Calculated properties

the Σ5 (110)/(7-10)[001] asymmetric tilt grain boundary in bcc Mo by DFT-r2SCAN => radius of the largest interstitial hole, to the nearest nucleus 2.14 Å
Σ7 (321)[-111] symmetric tilt grain boundary in fcc Cu by DFT-r2SCAN => radius of the largest interstitial hole, to the nearest nucleus 1.97 Å
the asymmetric 51.7° grain boundary (6 -8 5)/(2 0 -1) (Σ25) in L12 Al3Sc by DFT-r2SCAN => radius of the largest interstitial hole, to the nearest nucleus 2.33 Å
91° asymmetrical (9 -1 2)//(0 1 -5) boundary in C11b-structured WSi2 by DFT-r2SCAN (remark: a lower structure may exist) => radius of the largest interstitial hole, to the nearest nucleus 2.17 Å
Σ13 (001) twist grain boundary in fcc Rh by DFT-r2SCAN => radius of the largest interstitial hole, to the nearest nucleus 2.09 Å
(10-17)[1-210] symmetric tilt grain boundary in hcp Ru by DFT-r2SCAN => radius of the largest interstitial hole, to the nearest nucleus 2.12 Å
diamond-cubic C Σ3 (771)/(113)[1-10] ATGB by DFT-r2SCAN (remark: a lower structure may exist; may depend on the cell's size) => radius of the largest interstitial hole, to the nearest nucleus 1.89 Å
the Σ43 (335)[1-10] symmetric tilt grain boundary in rock-salt TiC by DFT-r2SCAN => radius of the largest interstitial hole, to the nearest nucleus 2.01 Å
Σ9 (111)/(-1-15)[1-10] asymmetric tilt grain boundary in bcc W by DFT-r2SCAN => radius of the largest interstitial hole, to the nearest nucleus 2.24 Å
Σ = 3 [1-10] (55-1)//(117) asymmetrical tilt boundary in NaCl-type TaC by DFT-r2SCAN (remark: a lower structure may exist) => radius of the largest interstitial hole, to the nearest nucleus 1.94 Å
(-113) twin grain boundary in monoclinic HfO2 by DFT-r2SCAN (remark: may depend on the cell's size) => radius of the largest interstitial hole, to the nearest nucleus 2.27 Å
59° asymmetrical (-9 3 4)//(7 -1 -16) boundary in C11b-structured MoSi2 by DFT-r2SCAN => radius of the largest interstitial hole, to the nearest nucleus 2.21 Å
asymmetric Σ9 [1-10] tilt boundary in face-centred cubic silver with boundary plane (111) in one grain and (-1-15) in the other by DFT-r2SCAN (remark: may depend on the cell's size) => radius of the largest interstitial hole, to the nearest nucleus 2.18 Å
(114)[1-10] Σ9 symmetric tilt grain boundary in fcc aluminum by DFT-r2SCAN => radius of the largest interstitial hole, to the nearest nucleus 2.20 Å
the (-311) twin boundary in β-Ga2O3 by DFT-r2SCAN => radius of the largest interstitial hole, to the nearest nucleus 2.15 Å
(20-25) TB in WC-type TaN by DFT-r2SCAN => radius of the largest interstitial hole, to the nearest nucleus 2.19 Å
the Σ5 (310)[001] symmetric tilt grain boundary in bcc Nb by DFT-r2SCAN => radius of the largest interstitial hole, to the nearest nucleus 2.06 Å
(211) twinning boundary in β-phase Sn by DFT-r2SCAN (remark: r2SCAN puts another bulk phase lower; a lower structure may exist; may depend on the cell's size) => radius of the largest interstitial hole, to the nearest nucleus 2.42 Å
fault into which the 1/2[1 -1 1] APB on (1 1 0) relaxes in CsCl-type RuAl (final fault vector about [0.63 -0.63 0.5]) by DFT-r2SCAN (remark: it slid to another displacement vector as it relaxed) => radius of the largest interstitial hole, to the nearest nucleus 1.80 Å
Al-rich antiphase domain boundary on (1 0 0), displacement 1/2[1 -1 1], in CsCl-type RhAl by DFT-r2SCAN => radius of the largest interstitial hole, to the nearest nucleus 1.72 Å
the Σ13 (431)[-111] symmetric tilt grain boundary in CsCl-type NiAl by DFT-r2SCAN => radius of the largest interstitial hole, to the nearest nucleus 1.88 Å
(11-23) TB in WC-type MoP by DFT-r2SCAN => radius of the largest interstitial hole, to the nearest nucleus 2.15 Å
Σ3 (111)[1-10] symmetric tilt grain boundary in CsCl-type IrAl by DFT-r2SCAN => radius of the largest interstitial hole, to the nearest nucleus 2.11 Å
[1-10] symmetric tilt grain boundary Σ67(337) in FCC Ir by DFT-r2SCAN => radius of the largest interstitial hole, to the nearest nucleus 2.12 Å